| Compound | Symmetry | System | Method | Result |
|---|---|---|---|---|
| ordered Mg0.5Zn0.5Se | Pmn2_1, No. 31 | - | DFT (PBEsol) | lowest Γ-point phonon frequency excluding acoustic modes (imaginary reported as negative) 55.67 cm-1; average ε_∞ 7.063; direction-averaged n(0) 2.658 |
| Pt2NiZn | Cmmm, No. 65 | - | PET-OMat-S (machine-learned potential) | lowest Γ-point phonon frequency excluding acoustic modes (imaginary reported as negative) 37.89 cm-1 |
| CuAl5 | C2/m, No. 12 | - | EAM (force field) | lowest Γ-point phonon frequency excluding acoustic modes (imaginary reported as negative) 119.6 cm-1 |
| CoBr3 | C2/m, No. 12 | at the lattice parameters of RhBr3 | r2SCAN+rVV10 | lowest Γ-point phonon frequency excluding acoustic modes (imaginary reported as negative) 79.00 cm-1 |